When a (100) slab of ZrO₂ (thickness of about 8 Å, with substitution of the outermost O by Se) is calculated with r²SCAN+rVV10 (remark: doubtful: the cells may differ in a second way, such as a distortion that only some of them made, so their differences needn't come from the stated change), the calculated smallest direct gap is 2.359 eV.